Calculated properties

DFT-r2SCAN run on Zn3Pt4Ti2 [No. 12] finished: interband contribution to ε2 at 3 eV = 19, interband contribution to ε2 at 5 eV = 9.5
DFT-r2SCAN run on Cd2AuLi2 [No. 12] finished: interband contribution to ε2 at 3 eV = 3.0, interband contribution to ε2 at 5 eV = 3.7
DFT-r2SCAN run on Rh2CrMo [No. 139] finished: interband contribution to ε2 at 3 eV = 30, interband contribution to ε2 at 5 eV = 9.1
DFT-r2SCAN run on Sn2Zr6O [No. 128] finished: interband contribution to ε2 at 3 eV = 15, interband contribution to ε2 at 5 eV = 11
DFT-r2SCAN run on Ni6Sr2B [No. 225] finished: interband contribution to ε2 at 0.5 eV = 12, interband contribution to ε2 at 0.75 eV = 32, interband contribution to ε2 at 1 eV = 52, interband contribution to ε2 at 1.25 eV = 36, interband contribution to ε2 at 1.5 eV = 14, interband contribution to ε2 at 2 eV = 14
DFT-r2SCAN run on CuZr2Mg [No. 99] finished: interband contribution to ε2 at 0.5 eV = 46, interband contribution to ε2 at 0.75 eV = 47, interband contribution to ε2 at 1 eV = 41, interband contribution to ε2 at 1.25 eV = 40, interband contribution to ε2 at 1.5 eV = 32, interband contribution to ε2 at 2 eV = 24
DFT-r2SCAN run on Ba2PdAg3Sn4 [P-4m2] finished: interband contribution to ε2 at 3 eV = 8.6, interband contribution to ε2 at 5 eV = 5.4
DFT-r2SCAN run on Al5Ag3Sr2 [No. 72] finished: interband contribution to ε2 at 0.5 eV = 96, interband contribution to ε2 at 0.75 eV = 43, interband contribution to ε2 at 1 eV = 26, interband contribution to ε2 at 1.25 eV = 19, interband contribution to ε2 at 1.5 eV = 19, interband contribution to ε2 at 2 eV = 14
DFT-r2SCAN run on W2Ta [No. 164] finished: interband contribution to ε2 at 3 eV = 21, interband contribution to ε2 at 5 eV = 17
DFT-r2SCAN run on Au2Ca2Sr [No. 36] finished: interband contribution to ε2 at 3 eV = 2.4, interband contribution to ε2 at 5 eV = 4.1
DFT-r2SCAN run on Bi3Rh4Sr2 [No. 64] finished: interband contribution to ε2 at 3 eV = 9.7, interband contribution to ε2 at 5 eV = 8.3
DFT-r2SCAN run on ZnCuPtBa [No. 160] finished: interband contribution to ε2 at 3 eV = 6.4, interband contribution to ε2 at 5 eV = 4.7
DFT-r2SCAN run on ZnCuIrBa [No. 160] finished: interband contribution to ε2 at 0.5 eV = 18, interband contribution to ε2 at 0.75 eV = 12, interband contribution to ε2 at 1 eV = 27, interband contribution to ε2 at 1.25 eV = 24, interband contribution to ε2 at 1.5 eV = 17, interband contribution to ε2 at 2 eV = 15
DFT-r2SCAN run on Pb2MgLi [No. 123] finished: interband contribution to ε2 at 0.5 eV = 98, interband contribution to ε2 at 0.75 eV = 35, interband contribution to ε2 at 1 eV = 15, interband contribution to ε2 at 1.25 eV = 7.8, interband contribution to ε2 at 1.5 eV = 4.6, interband contribution to ε2 at 2 eV = 2.1
DFT-r2SCAN run on RhMoTa2 [No. 225] finished: interband contribution to ε2 at 3 eV = 25, interband contribution to ε2 at 5 eV = 14
DFT-r2SCAN run on PtPd3Y2Ge4 [No. 115] finished: interband contribution to ε2 at 0.5 eV = 66, interband contribution to ε2 at 0.75 eV = 33, interband contribution to ε2 at 1 eV = 24, interband contribution to ε2 at 1.25 eV = 25, interband contribution to ε2 at 1.5 eV = 20, interband contribution to ε2 at 2 eV = 11
DFT-r2SCAN run on Pt4PdCa5 [No. 123] finished: interband contribution to ε2 at 0.5 eV = 48, interband contribution to ε2 at 0.75 eV = 40, interband contribution to ε2 at 1 eV = 51, interband contribution to ε2 at 1.25 eV = 54, interband contribution to ε2 at 1.5 eV = 33, interband contribution to ε2 at 2 eV = 12
DFT-r2SCAN run on AlZn2 [No. 139] finished: interband contribution to ε2 at 0.5 eV = 67, interband contribution to ε2 at 0.75 eV = 18, interband contribution to ε2 at 1 eV = 16, interband contribution to ε2 at 1.25 eV = 10, interband contribution to ε2 at 1.5 eV = 7.8, interband contribution to ε2 at 2 eV = 13
DFT-r2SCAN run on PtCoTi2 [No. 123] finished: interband contribution to ε2 at 0.5 eV = 87, interband contribution to ε2 at 0.75 eV = 59, interband contribution to ε2 at 1 eV = 47, interband contribution to ε2 at 1.25 eV = 36, interband contribution to ε2 at 1.5 eV = 29, interband contribution to ε2 at 2 eV = 18
DFT-r2SCAN run on ordered Zr2.5Ti2.5Ge3 [No. 38] finished: interband contribution to ε2 at 3 eV = 13, interband contribution to ε2 at 5 eV = 11
DFT-r2SCAN run on Ga2NiLa [No. 166] finished: interband contribution to ε2 at 3 eV = 8.3, interband contribution to ε2 at 5 eV = 11
DFT-r2SCAN run on Sn2In2Sr3 [No. 71] finished: interband contribution to ε2 at 0.5 eV = 5.2, interband contribution to ε2 at 0.75 eV = 6.4, interband contribution to ε2 at 1 eV = 12, interband contribution to ε2 at 1.25 eV = 12, interband contribution to ε2 at 1.5 eV = 13, interband contribution to ε2 at 2 eV = 15
r²SCAN+rVV10 run on Y3Bi2Sb [P-3m1] finished: interband contribution to ε2 at 0.5 eV = 4.5, interband contribution to ε2 at 0.75 eV = 0.83, interband contribution to ε2 at 1 eV = 8.6, interband contribution to ε2 at 1.25 eV = 15, interband contribution to ε2 at 1.5 eV = 14, interband contribution to ε2 at 2 eV = 13
r²SCAN+rVV10 run on K2TeCl5 [Cmcm] finished: interband contribution to ε2 at 3 eV = 0.02, interband contribution to ε2 at 5 eV = 1.5
r²SCAN+rVV10 run on ScLa3O [No. 221] finished: interband contribution to ε2 at 0.5 eV = 59, interband contribution to ε2 at 0.75 eV = 46, interband contribution to ε2 at 1 eV = 37, interband contribution to ε2 at 1.25 eV = 34, interband contribution to ε2 at 1.5 eV = 27, interband contribution to ε2 at 2 eV = 19
DFT-r2SCAN run on Ni8La3Ca [No. 160] finished: interband contribution to ε2 at 0.5 eV = 52, interband contribution to ε2 at 0.75 eV = 56, interband contribution to ε2 at 1 eV = 61, interband contribution to ε2 at 1.25 eV = 45, interband contribution to ε2 at 1.5 eV = 29, interband contribution to ε2 at 2 eV = 20
DFT-r2SCAN run on HfNi5Sb [P4/mmm] finished: interband contribution to ε2 at 0.5 eV = 40, interband contribution to ε2 at 0.75 eV = 64, interband contribution to ε2 at 1 eV = 42, interband contribution to ε2 at 1.25 eV = 34, interband contribution to ε2 at 1.5 eV = 40, interband contribution to ε2 at 2 eV = 37
DFT-r2SCAN run on IrMgLaSi2 [No. 119] finished: interband contribution to ε2 at 3 eV = 13, interband contribution to ε2 at 5 eV = 9.3
DFT-r2SCAN run on Ba2Pd5Ag5 [Pmmm] finished: interband contribution to ε2 at 0.5 eV = 9.0, interband contribution to ε2 at 0.75 eV = 14, interband contribution to ε2 at 1 eV = 14, interband contribution to ε2 at 1.25 eV = 17, interband contribution to ε2 at 1.5 eV = 22, interband contribution to ε2 at 2 eV = 22
DFT-r2SCAN run on Pt2FeZr [No. 139] finished: interband contribution to ε2 at 0.5 eV = 7.5, interband contribution to ε2 at 0.75 eV = 13, interband contribution to ε2 at 1 eV = 17, interband contribution to ε2 at 1.25 eV = 19, interband contribution to ε2 at 1.5 eV = 28, interband contribution to ε2 at 2 eV = 28
DFT-r2SCAN run on Au5RhSc6 [No. 65] finished: interband contribution to ε2 at 3 eV = 7.8, interband contribution to ε2 at 5 eV = 8.4
r²SCAN+rVV10 run on ZnBaSb2 [No. 62] finished: interband contribution to ε2 at 0.5 eV = 22, interband contribution to ε2 at 0.75 eV = 20, interband contribution to ε2 at 1 eV = 13, interband contribution to ε2 at 1.25 eV = 10, interband contribution to ε2 at 1.5 eV = 12, interband contribution to ε2 at 2 eV = 11